First-principles data

Formula & Symmetry & Case & Functional & Remark & ¹¹B nuclear quadrupole coupling eQV_zz/h [MHz] & Voronoi spin population of the atom [electrons] \\
\hline
AlN & - & complex of a boron-on-aluminum substitution and a boron-on-aluminum substitution, charge -1, spin 1/2, about C1 symmetry, nucleus: B with 4 N at 1.52 to 1.72 Å, part of the defect, 3.79 Å from the atom with the most spin & r²SCAN on HSE06 geometries & this charge is never the stable one & -1.40 & 0.000 \\
h-BN & P6$_3$/mmc, #194 & complex of antisite boron on the nitrogen sublattice and a carbon-on-nitrogen substitution, at the measured lattice, charge 0, spin 1/2, about C1 symmetry, nucleus: B with 1 N at 1.38 Å, 1 C at 1.50 Å and 1 B at 1.59 Å, 1.59 Å from the atom with the most spin & r²SCAN on HSE06 geometries & - & -3.31 & 0.106 \\